1. InGaSb₂ (space group C222): SevenNet-l3i5 (machine-learned potential) compression modulus 47 GPa